Within BEEF-vdW, the (100) surface of SnPtO4 (Cmmm) (13.1 Å film) is found to have a surface energy of 1.36 J m-2.

Within PBEsol, Ta2Pd4Hg3 (C2/m) is found to have a formation energy per atom of -0.10 eV per atom.

Within vdW-DF2, MgAg8Sn2 (#12) is found to have an average DOS within approximately ±0.4 eV of the Fermi level of 0.279 states/eV per atom.

Within r²SCAN+rVV10, Ni5O8 (C2/m) (remark: not the ground state) is found to have an average volume per atom of 9.2 Å3/atom.

Within r2SCAN, Mg substituting for Ti in Ti2MoCu (P4/mmm) (1 in 16) is found to have a substitution energy of 1.05 eV.

KLaZrSnO6 (#82) was studied in r2SCAN, where its formation energy per atom equals -2.97 eV per atom.

A neutral copper vacancy in Mg2IrCuO6 (#146) (40-atom supercell, elemental reference states) was studied in r2SCAN (remark: doubtful), where its E_form equals 3.09 eV.

A neutral La interstitial in LaAuSi (P63/mmc) (24-atom cell) was studied in PBEsol, where its average DOS within approximately ±0.4 eV of the Fermi level equals 0.508 states/eV per atom.

The neutral silicon self-interstitial in Ti5GeSi2 (#40) (supercell of 32 atoms) was studied in r2SCAN, where its maximum displacement of a host atom from its unrelaxed position equals 0.148 Å.

Gold substituting for iridium (site 2 of 3) in Y2FeIr4P3 (#21) (1 of 12 replaced) was studied in HSE06, where its average DOS within approximately ±0.4 eV of the Fermi level equals 0.241 states/eV per atom, its spin polarization near the Fermi level equals 0.02 %, its total magnetization of the cell equals 8.488 Bohr magnetons and its maximum local spin moment equals 3.155 Bohr magnetons.

Selenium substituting for oxygen (site 1 of 2) in BaRh4O8 (#166) (1 of 16 replaced) was studied in LDA (remark: doubtful: it includes the strain energy of another functional's geometry), where its substitution energy equals 1.68 eV.

A (010) slab of SnZnGe2O6 (#15) (film thickness 10.2 Å) was studied in MGGAC, where its ionization potential equals 6.41 eV.

Sc6O5 (#12) was studied in SevenNet-l3i5 (machine-learned potential), where its bulk modulus K equals 152 GPa.

Within r2SCAN, ruthenium substituting for zinc in orthorhombic ZnSiN2 (#33) (doped with 12.5% ruthenium) is found to have a lattice parameter along the a axis of 5.255 Å, a lattice constant b of 6.328 Å, a c lattice constant of 4.994 Å, an average nearest-neighbor distance at the 4-coordinate dopant site of 2.153 Å and a volume change per atom of 1.001 %.

Within PBEsol, LaY2Ga6 (#166) is found to have an average volume per atom of 21.2 Å3/atom.

RhCu2Al3 (#164) was studied in SOGGA, where its average DOS within approximately ±0.2 eV of the Fermi level equals 0.230 states/eV per atom.